Calculated properties

calcium ferrite-type MgAl2O4 in Pnma was studied in DD-RSH-CAM, where its theoretical band gap equals 9.07 eV.
Ba2TaO5 in Pnma was studied in hybrid DFT (HSE06), where its theoretical band gap equals 2.25 eV.